## amorphous HfO2 on amorphous InGaZn4O7, Ga atom (bonded to 3 O at 1.86 to 1.90 Å and 1 N at 1.96 Å; bonded to the added N; 0.3 Å into the amorphous InGaZn4O7 from the interface) at an O vacancy with added NH (charge +4; 0.4 Å into the amorphous InGaZn4O7 from the interface) in a stack
r2SCAN ΔSCF on HSE06 geometries results
remark: atoms' shifts narrowly missed their lab check; one small model of the interface; includes a wider rearrangement of the stack; atoms move off their sites; the passivant doesn't stay bonded at the defect
core-level Ga 2p binding-energy shift (relative to the same atom without the defect): 0.60 eV

## a-In–Ga–Zn–O with cation ratio In:Ga:Zn = 1:3:6, Ga atom (neighbours O at 1.80, 1.89 and 1.89 Å; H at 1.60 Å; nearest metal Zn at 3.04 Å; 1.6 Å from the defect) at an O vacancy holding two H (charge +2; as one H on metal and a hydroxyl; the missing O was bonded to 1 Ga and 3 Zn; nearest metals Ga at 1.7 Å, Zn at 2.0 Å, Zn at 2.1 Å, Zn at 2.4 Å and Ga at 3.3 Å)
LAK ΔSCF on r2SCAN geometries results
remark: not checked against measurements; a learned potential made the glass; includes a lasting rearrangement of the glass; without the cell's charged background, about 0.2 eV higher per unit of positive charge
core-level Ga 2p binding-energy shift (relative to its element's mean in the defect-free film): 0.65 eV

## amorphous In-Ga oxide (In:Ga = 1:1), metal atom (of those within 4 Å) whose 1s level changes most at an O vacancy (charge +2)
HSE06 ΔSCF on r2SCAN geometries results
remark: not checked against measurements; a learned potential made the glass; without the cell's charged background, about 0.2 eV higher per unit of positive charge; some sites include a lasting rearrangement of the glass
core-level Ga 2p binding-energy shift (relative to its element's mean in the defect-free film, mean over 6 sites where that is Ga): -0.02 eV
core-level Ga 2p binding-energy shift (relative to its element's mean in the defect-free film, lowest of 6 sites where that is Ga): -0.71 eV
core-level Ga 2p binding-energy shift (relative to its element's mean in the defect-free film, highest of 6 sites where that is Ga): 0.61 eV
core-level In 3d binding-energy shift (relative to its element's mean in the defect-free film, mean over 10 sites where that is In): 0.23 eV
core-level In 3d binding-energy shift (relative to its element's mean in the defect-free film, lowest of 10 sites where that is In): -0.68 eV
core-level In 3d binding-energy shift (relative to its element's mean in the defect-free film, highest of 10 sites where that is In): 0.96 eV

## a-In–Ga–Zn–O with cation ratio In:Ga:Zn = 1:2:1, Ga atom (neighbours O at 1.79, 1.87, 1.89 and 2.01 Å; nearest metal Zn at 2.77 Å; 2.5 Å from the defect) at an O vacancy (charge +2; the missing O was bonded to 3 Ga; nearest metals Ga at 2.5 Å, Ga at 2.7 Å, Ga at 3.3 Å, Zn at 3.3 Å and Zn at 3.4 Å)
HSE06 ΔSCF on r2SCAN geometries results
remark: not checked against measurements; a learned potential made the glass; includes a lasting rearrangement of the glass; without the cell's charged background, about 0.2 eV higher per unit of positive charge
core-level Ga 2p binding-energy shift (relative to its element's mean in the defect-free film): 1.01 eV

## GaN capped with SiO2 on its polar surfaces, Ga atom (bonded to 3 N at 1.87 to 1.89 Å; 0.0 Å from the defect's centre; 1.1 Å into the GaN from the interface at the Ga face (0001) of GaN) at a Ga dangling bond (backed by three N) (charge +1; 1.1 Å into the GaN from the interface at the Ga face (0001) of GaN) in a stack
r2SCAN ΔSCF on HSE06 geometries results
remark: atoms' shifts narrowly missed their lab check; one small model of the interface
core-level Ga 2p binding-energy shift (relative to the mean line inside the GaN without the defect): 1.33 eV

## a-Ga2O3, Ga atom (with a share of the trapped electrons; neighbours O at 1.93, 1.96 and 2.09 Å; nearest metal Ga at 2.57 Å; 3.83 Å from the defect) at an O vacancy holding one H (charge -1; as H on metal; the missing O was bonded to 3 Ga; nearest metals Ga at 1.8 Å, Ga at 1.9 Å, Ga at 2.4 Å, Ga at 3.3 Å and Ga at 3.6 Å)
r2SCAN ΔSCF results
remark: not checked against measurements; a learned potential made the glass; metals trap two of the electrons, and in HSE06 such forms are almost never as stable as charge +1; without the cell's charged background, about 0.2 eV higher per unit of positive charge
core-level Ga 2p binding-energy shift (relative to its element's mean in the defect-free film): -1.34 eV

## a-In–Ga–Zn–O with cation ratio In:Ga:Zn = 1:1:2, Ga atom (neighbours O at 1.82, 1.82, 1.83 and 1.90 Å; nearest metal In at 2.90 Å), quenched structure 4, no defects
HSE06 ΔSCF on r2SCAN geometries results
remark: not checked against measurements; a learned potential made the glass
core-level Ga 2p binding-energy shift (relative to its element's mean in the defect-free film): -0.33 eV

## amorphous In-Ga-Zn oxide (In:Ga:Zn = 3:2:1), Ga atom (neighbours O at 1.81, 1.88, 1.88 and 1.88 Å; nearest metal Ga at 2.92 Å), defect-free, quenched sample 2
r2SCAN ΔSCF results
remark: not checked against measurements; a learned potential made the glass
core-level Ga 2p binding-energy shift (relative to its element's mean in the defect-free film): -0.03 eV

## a-In–Ga–Zn–O with cation ratio In:Ga:Zn = 2:1:1, Ga atom (neighbours O at 1.81, 1.82 and 1.91 Å; H at 1.57 Å; nearest metal Ga at 2.85 Å; 1.57 Å from the defect) at an O vacancy holding two H (charge 0; as two H on metals; the missing O was bonded to 1 In, 1 Ga and 2 Zn; nearest metals In at 1.9 Å, Ga at 2.0 Å, Zn at 2.1 Å, Zn at 2.2 Å and Zn at 3.6 Å)
r2SCAN ΔSCF results
remark: not checked against measurements; a learned potential made the glass
core-level Ga 2p binding-energy shift (relative to its element's mean in the defect-free film): 0.00 eV

## underdense amorphous InGaZnO4 of density 5.53 g/cm³, Ga atom (neighbours O at 1.80, 1.82 and 1.95 Å; H at 1.59 Å; nearest metal Zn at 3.00 Å; 1.59 Å from the defect) at an O vacancy holding one H (charge -1; as H on metal; the missing O was bonded to 1 Ga and 2 Zn; nearest metals Ga at 1.8 Å, Zn at 2.1 Å, Zn at 2.6 Å, In at 2.9 Å and Ga at 3.1 Å)
r2SCAN ΔSCF results
remark: not checked against measurements; a learned potential made the glass; the structure isn't a minimum in HSE06; it may ionize in a larger cell; metals trap two of the electrons, and in HSE06 such forms are almost never as stable as charge +1; includes a lasting rearrangement of the glass; without the cell's charged background, about 0.2 eV higher per unit of positive charge
core-level Ga 2p binding-energy shift (relative to its element's mean in the defect-free film): -0.14 eV

## fully strained Al0.25Ga0.75N on (0001) GaN, Ga atom (bonded to 3 N at 1.88 Å; 2.0 Å from the defect's centre; 3.5 Å into the GaN from the interface at the N face (000-1) of GaN) at interstitial H (charge +1; 5.4 Å into the GaN from the interface at the N face (000-1) of GaN) in a stack
r2SCAN ΔSCF on HSE06 geometries results
remark: atoms' shifts narrowly missed their lab check; one small model of the interface; the alloy is an ordered stand-in
core-level Ga 2p binding-energy shift (relative to the mean line inside the GaN without the defect): 1.08 eV

## gallium zinc oxide (amorphous, 5 Ga per 1 Zn), metal with a share of the trapped electrons at an O vacancy holding one H (charge -1; with two electrons trapped on metals)
HSE06 ΔSCF on r2SCAN geometries results
remark: not checked against measurements; a learned potential made the glass; without the cell's charged background, about 0.2 eV higher per unit of positive charge; most sites are probably less stable than at charge +1
core-level Ga 2p binding-energy shift (relative to its element's mean in the defect-free film, mean over 12 sites where that is Ga): -0.66 eV
core-level Ga 2p binding-energy shift (relative to its element's mean in the defect-free film, lowest of 12 sites where that is Ga): -0.97 eV
core-level Ga 2p binding-energy shift (relative to its element's mean in the defect-free film, highest of 12 sites where that is Ga): -0.32 eV
core-level Ga 2p binding-energy shift (relative to its element's mean in the defect-free film, mean over the 6 sites where it's bonded to 3 O): -0.69 eV
core-level Ga 2p binding-energy shift (relative to its element's mean in the defect-free film, mean over the 4 sites where it's bonded to 3 O and 1 H): -0.54 eV

## gallium zinc oxide (amorphous, 1 Ga per 1 Zn), Ga atom (with a share of the trapped electrons; neighbours O at 1.82, 1.87 and 1.99 Å; nearest metal Zn at 2.62 Å; 1.5 Å from the defect) at an O vacancy holding one H (charge -1; as H on metal; the missing O was bonded to 1 Ga and 3 Zn; nearest metals Ga at 1.5 Å, Zn at 1.7 Å, Zn at 1.8 Å, Zn at 2.0 Å and Ga at 3.3 Å)
HSE06 ΔSCF on r2SCAN geometries results
remark: not checked against measurements; a learned potential made the glass; metals trap two of the electrons, and in HSE06 such forms are almost never as stable as charge +1; without the cell's charged background, about 0.2 eV higher per unit of positive charge
core-level Ga 2p binding-energy shift (relative to its element's mean in the defect-free film): -0.56 eV

## a-In–Ga–Zn–O with cation ratio In:Ga:Zn = 5:1:3, Ga atom (with a share of the trapped electrons; neighbours O at 1.87, 1.88 and 1.95 Å; nearest metal Zn at 2.72 Å; 1.56 Å from the defect) at an O vacancy (charge 0; the missing O was bonded to 1 Ga and 2 Zn; nearest metals Ga at 1.6 Å, Zn at 1.7 Å, Zn at 1.8 Å, In at 3.0 Å and Ga at 3.4 Å)
LAK ΔSCF on r2SCAN geometries results
remark: not checked against measurements; a learned potential made the glass
core-level Ga 2p binding-energy shift (relative to its element's mean in the defect-free film): 0.02 eV

## wurtzite GaN (P63mc), O on N's site next to Sn on Ga's site, charge 0, atom: Ga with 1 O at 1.91 Å and 3 N at 1.94 to 1.95 Å, 1.9 Å from the defect
PBEsol ΔSCF on r2SCAN geometries results
remark: such values missed their lab check, which had only other elements
core-level Ga 2p binding-energy shift (relative to the perfect crystal): 0.17 eV

## indium gallium oxide (amorphous, 3 In per 1 Ga), Ga atom (neighbours O at 1.79, 1.82 and 1.83 Å; H at 1.67 Å; nearest metal Ga at 3.06 Å; 1.67 Å from the defect) at an O vacancy holding one H (charge -1; as H on metal; the missing O was bonded to 2 In and 2 Ga; nearest metals Ga at 2.0 Å, In at 2.2 Å, In at 2.4 Å, Ga at 2.5 Å and Ga at 3.3 Å)
HSE06 ΔSCF on r2SCAN geometries results
remark: not checked against measurements; a learned potential made the glass; it may ionize in a larger cell; metals trap two of the electrons, and in HSE06 such forms are almost never as stable as charge +1; includes a lasting rearrangement of the glass; without the cell's charged background, about 0.2 eV higher per unit of positive charge
core-level Ga 2p binding-energy shift (relative to its element's mean in the defect-free film): -0.11 eV